Calculated properties

We ran r²SCAN on a Ga atom (bonded to 4 O; 3.33 Å from the defect) at an O vacancy (charge 0; the missing O was bonded to 1 In and 2 Ga; nearest metals Ga at 1.5 Å, Ga at 1.7 Å, In at 2.7 Å, Ga at 3.3 Å and Zn at 3.6 Å) in amorphous indium gallium zinc oxide with an atomic ratio of In:Ga:Zn = 3:2:1 (remark: such values missed their lab check; a learned potential made the glass) and found that its ⁷¹Ga quadrupolar coupling constant C_Q is -9.5 MHz and its electric field gradient asymmetry parameter is 0.40. We ran r²SCAN on a Zn atom (bonded to 4 O; 3.28 Å from the defect) at interstitial H (charge -1; as H on metal; nearest metals Zn at 1.7 Å, Zn at 1.8 Å, Zn at 2.7 Å, Zn at 3.0 Å and Zn at 3.3 Å) in amorphous Ga-Zn mixed oxide with a molar Ga-to-Zn ratio of 1:2 (remark: such values missed their lab check; a learned potential made the glass; usually not the lowest form at this charge; includes a lasting rearrangement of the glass) and found that its ⁶⁷Zn NMR quadrupolar coupling parameter C_Q is 13.0 MHz and its electric field gradient asymmetry parameter is 0.87. When an O atom (bonded to 2 Ga and 1 Zn at 1.80 to 2.14 Å) in amorphous indium gallium zinc oxide with an atomic ratio of In:Ga:Zn = 2:3:1 (undefected host, quenched structure no. 7) is calculated with r²SCAN (remark: such values missed their lab check; a learned potential made the glass), the nuclear quadrupole coupling constant C_Q of ¹⁷O is -3.64 MHz and the electric field gradient asymmetry parameter is 0.75. When the Ga–Ga complex (Ga_Mg–Ga_Mg) in B1 MgO (charge -1, spin 1/2, about C2h symmetry, nucleus: Mg with 6 O at 2.01 to 2.12 Å, 4.24 Å from the atom with the most spin, mean of 4 alike) is calculated with r²SCAN on HSE06 geometries (remark: this charge is never the stable one), the ²⁵Mg quadrupolar coupling constant C_Q is -4.47 MHz and the net unpaired spin inside the atomic Voronoi polyhedron is 0.004 electrons. We ran r²SCAN+rVV10 on cubic rocksalt (B1) ZnO doped with lanthanum on 12.5% of the cation sites, charge-balanced by vacancies on 6.25% of the cation sites (0 GPa, Zn39La6O48 quasirandom supercell, single configuration) (remark: this method missed its lab check) and found that its E − E_wz is 122.4 meV per formula unit. When an Al atom (in CH2Al; bonded to C, and to 3 O of the surface) of the adsorbed product of the step O-AlMe2* → O-Al(CH2)* + CH4 (earlier: AlMe3 monomer binds at O-H and loses Me as CH4) on hydroxylated α-Al2O3(0001), with 15.3 bridging OH per nm² (coverage 0.73 per nm²) is calculated with r²SCAN+rVV10 (remark: the product may have lower forms), the bond length d(Al-C) is 1.85 angstrom, the shortest Al–O bond length to the surface is 1.81 angstrom, the max. Al-O bond length (adsorbate-substrate) is 1.91 angstrom and the perpendicular height above the outermost heavy atom of the adsorbate-free substrate is 1.2 angstrom. We ran r²SCAN+rVV10 on the band of the O-H stretch of hydrogen-bonded OH bonded to two Zr (2 modes per cell) at the reacting site before the step O-H* + HfCl4 → O-HfCl3* + HCl on hydroxylated (001) surface of monoclinic ZrO2 with 7.5 bridging OH groups per nm² (slab model with a cell area of 1.1 nm²) (remark: not checked against measurements) and found that its infrared intensity I_⊥ (per cell, field perpendicular to the surface plane) is 9.3 km/mol. We ran LAK on r²SCAN geometries on an O atom (bonded to 2 In and 2 Zn; to 1 In and 2 Zn without the defect; 3.11 Å from the defect) at an O vacancy (charge 0; the missing O was bonded to 2 In and 2 Zn; nearest metals In at 1.4 Å, Zn at 1.7 Å, In at 2.6 Å, Zn at 2.7 Å and Zn at 3.0 Å) in amorphous In-Zn mixed oxide with a molar In-to-Zn ratio of 1:1 (remark: such values missed their lab check; a learned potential made the glass; it may ionize in a larger cell) and found that its nuclear quadrupole coupling constant C_Q of ¹⁷O is 1.43 MHz. We ran r²SCAN+rVV10//rev-vdW-DF2 on the reaction Ru(cymene)(tmm)* → Ru(cyclo[C(CH(CH3)2)CHCHC(CH2)CHCH])(tmm)* + H* on Ru(0001) precovered with 10.1 H per nm² (1.59 nm² cell, cymene: p-cymene, tmm: trimethylenemethane) (remark: the same calculation in rev-vdW-DF2 missed its lab check on clean surfaces' barriers; the search may have missed a lower arrangement of the layer) and found that its transition-state energy relative to the adsorbed reactant is 0.32 eV. When one impact of a neutral 25 eV Ar atom on β-Si3N4(0001) with 6.0 NH2 and 6.0 NH per nm², after 6.0 exchanges per nm² of NH2 for F (incident along the normal, on a line that passes 0.14 Å from H 0.7 Å above the top and 0.53 Å from N 0.2 Å below the top, slab at 0 K, depths below the host's highest atom, negative above it) is calculated with r²SCAN molecular dynamics (remark: the total energy wasn't well conserved; one trajectory, not a mean), the E_kin of the slab at 226.1 fs is 4.94 eV and the E_kin of the slab at 266.8 fs is 5.42 eV. When a hydroxyl's O at interstitial H (charge -1; with two electrons trapped on metals) in amorphous In-Zn mixed oxide with a molar In-to-Zn ratio of 5:1 is calculated with LAK on r²SCAN geometries (remark: such values missed their lab check; a learned potential made the glass; most sites may ionize in a larger cell; some sites aren't minima in HSE06; most sites include a lasting rearrangement of the glass; most sites are probably less stable than at charge +1), the mean absolute nuclear quadrupole coupling constant C_Q of oxygen-17 across the 4 sites bonded to 1 indium and 1 zinc neighbours is 5.89 MHz. When the Hf–O complex (Hf_La–O_i) in A-type La2O3 (charge +2, spin 1/2, about C1 symmetry, nucleus: Hf with 6 O at 2.05 to 2.27 Å, part of the defect, 3.2 Å from the atom with the most spin) is calculated with PBEsol on HSE06 geometries (remark: the isotropic part lacks core polarization), the Hf-177 isotropic HFCC is -9.31 MHz and the dipolar ¹⁷⁷Hf hyperfine coupling constant T (A∥ = a_iso + 2T) is -0.32 MHz. We ran RPBE on Sn_Ni at the 1/2⟨110⟩ edge dislocation in Ni (Fm-3m) (b = 1/2⟨110⟩, line direction ⟨112⟩, slip plane (111), defect spacing of 8.7 Å along the line) (remark: the same calculation in r2SCAN missed its lab check) and found that its defect–dislocation binding energy, positive for attraction is 0.55 eV. When Li on Ga's site next to Ti on Ga's site in β-Ga2O3 (C2/m) (charge 0, spin 1/2, on the Ga site with 4 O at a mean 1.84 Å and the Ga site with 6 O at a mean 2.00 Å, about C1 symmetry, nucleus: Ga with 4 O at 1.82 to 1.89 Å, 1.89 Å from the atom with the most spin) is calculated with DD-PBE0 on HSE06 geometries (remark: the isotropic part lacks core polarization), the ⁶⁹Ga isotropic hyperfine coupling is -81.5 MHz and the ⁶⁹Ga anisotropic hyperfine parameter b (A∥ = a + 2b) is 1.36 MHz. We ran transition-state theory on rev-vdW-DF2//r²SCAN+rVV10 on the reaction N2H4 → NH2* + NH2* (dissociative adsorption) on bare Cu(110) surface (1.08 nm² simulation cell) (remark: r2SCAN+rVV10 missed its lab check on barriers; a structure isn't fully relaxed) and found that its log10 of the rate coefficient in s⁻¹ for crossing the barrier out of the adsorbed state at 100 °C is 4.8, its log10 of the rate coefficient in s⁻¹ for crossing the barrier out of the adsorbed state at 200 °C is 6.7, its log10 of the rate coefficient in s⁻¹ for crossing the barrier out of the adsorbed state at 300 °C is 7.9 and its log10 of the rate coefficient in s⁻¹ for crossing the barrier out of the adsorbed state at 400 °C is 8.8. We ran CCSD(T)//ωB97X-D3(BJ) on the gas-phase dissociative ionization e⁻ + ZnMePh → ZnMe + Ph⁺ + 2 e⁻ (remark: not checked against measurements) and found that its thermodynamic energy threshold E_thr at 0 K is 12.00 eV.